DFT results

When orthorhombic TaMoGe2Si2 [Amm2] is calculated with PBEsol+DMFT, the theoretical VBM–CBM gap is 0.00 eV.
We ran DD-RSH-CAM on ScZnAlO<sub>4</sub> [R3m, no. 160] (+1.2% [0001] uniaxial strain) and found that its theoretical VBM–CBM gap is 6.54 eV.
When GaAl3As3Bi [Pmm2] is calculated with MS1, the theoretical VBM–CBM gap is 0.77 eV.
When thortveitite (scandium pyrosilicate) (+1.2% equibiaxial strain in (001)) is calculated with DD-r2SCANH, the theoretical VBM–CBM gap is 7.99 eV.
When Heusler MnRh2Sn [Fm-3m] is calculated with HSE12, the theoretical VBM–CBM gap is 0.00 eV.
When MgCd<sub>3</sub>O<sub>4</sub> [Cmmm, no. 65] is calculated with TASK, the theoretical VBM–CBM gap is 1.24 eV.
When SrHfNb<sub>2</sub>O<sub>8</sub> [C2/m, no. 12] is calculated with AM05, the theoretical VBM–CBM gap is 4.13 eV.
We ran r2SCANh on Sr<sub>2</sub>CuO<sub>2</sub>F [R-3m, no. 166] and found that its theoretical VBM–CBM gap is 3.50 eV.
When Pb3Sn2S2Se3 [R3m] is calculated with HISS+SOC (remark: doubtful: the cells may differ in a second way, such as a distortion that only some of them made, so their differences needn't come from the stated change), the theoretical VBM–CBM gap is 0.59 eV.
When In<sub>6</sub>N<sub>2</sub>P<sub>2</sub>SbAs [P1, no. 1] is calculated with HSE12s, the theoretical VBM–CBM gap is 0.00 eV.
We ran DD-r2SCANH on Cs<sub>2</sub>Li<sub>2</sub>SnO<sub>4</sub> [C2/m, no. 12] and found that its theoretical VBM–CBM gap is 5.57 eV.
We ran OFR2 on Ni<sub>5</sub>Al<sub>3</sub> [Cmmm, no. 65] (+2% equibiaxial strain in (010)) and found that its theoretical VBM–CBM gap is 0.00 eV.
We ran TPSSh on TlGaSSe [P6<sub>3</sub>mc, no. 186] ((0001) plane strained biaxially by +3.6%, remaining dimensions unchanged) (remark: doubtful) and found that its theoretical VBM–CBM gap is 0.47 eV.
We ran WC on Na2CdCl4 [Cmmm] and found that its theoretical VBM–CBM gap is 4.15 eV.
We ran DFT-HSE06 on ZrSiC<sub>2</sub> [P6<sub>3</sub>mc, no. 186] and found that its theoretical VBM–CBM gap is 1.35 eV.
We ran DFT-HSE06 on Hg<sub>3</sub>Zn<sub>3</sub>Se<sub>2</sub>S<sub>2</sub>Te<sub>2</sub> [Cm, no. 8] and found that its theoretical VBM–CBM gap is 0.88 eV.
We ran DFT-HSE06 on RbCsI2S6 [Pm] and found that its theoretical VBM–CBM gap is 2.06 eV.
We ran DFT-HSE06 on Hf3PtS3Se5 [P3m1] and found that its theoretical VBM–CBM gap is 0.73 eV.
When LaAuSe2 [C2/m] (-1% biaxial strain in the (001) plane) is calculated with M05-2X, the theoretical VBM–CBM gap is 4.25 eV.
When Ag2B2SeTe3 [C2] (-1.5% biaxial strain in the (001) plane) is calculated with MVS, the theoretical VBM–CBM gap is 1.54 eV.
When AlB<sub>2</sub>N<sub>3</sub> [I-4m2, no. 119] (-0.5% equibiaxial strain in (001)) is calculated with RS-DDH, the theoretical VBM–CBM gap is 4.96 eV.
When Cu<sub>2</sub>HgTiSe<sub>4</sub> [I-42m, no. 121] is calculated with DFT-r2SCAN, the theoretical VBM–CBM gap is 0.32 eV.
We ran HISS on Ba<sub>5</sub>SrS<sub>2</sub>Se<sub>4</sub> [C2/m, no. 12] and found that its theoretical VBM–CBM gap is 3.23 eV.
We ran DFT-r2SCAN on Cd<sub>3</sub>PBrI<sub>2</sub> [Pm, no. 6] (+1.5% uniaxial deformation along [010], cell otherwise fixed) and found that its theoretical VBM–CBM gap is 1.78 eV.
When Mg<sub>2</sub>SnPbS<sub>2</sub>Se<sub>2</sub> [Cm, no. 8] (+1% [001] uniaxial strain) is calculated with DFT-r2SCAN, the theoretical VBM–CBM gap is 1.31 eV.
We ran HISS on Be<sub>3</sub>Hg<sub>5</sub>S<sub>6</sub>Se<sub>2</sub> [P3m1, no. 156] and found that its theoretical VBM–CBM gap is 0.73 eV.
We ran DFT (LDA) on Cs2ZnCl3F2 [Amm2] (remark: doubtful: it relaxed to a cell whose proportions differ from the given one's by over 8%) and found that its theoretical VBM–CBM gap is 0.00 eV.
We ran OFR2 on MgSc<sub>3</sub>Cu<sub>2</sub> [P4/mmm, no. 123] and found that its theoretical VBM–CBM gap is 0.00 eV.
When Pb2GeSn [P3m1] is calculated with DFT-HSE06, the theoretical VBM–CBM gap is 0.00 eV.
When LaGa<sub>6</sub>Si [P4/mmm, no. 123] (at the lattice parameters of LaGa<sub>6</sub>Al) is calculated with BEEF-vdW, the theoretical VBM–CBM gap is 0.00 eV.
We ran HISS on Al<sub>4</sub>NPAs<sub>2</sub> [Amm2, no. 38] and found that its theoretical VBM–CBM gap is 0.40 eV.
When LaCuO<sub>3</sub> [Ama2, no. 40] is calculated with revPBE0, the theoretical VBM–CBM gap is 3.20 eV.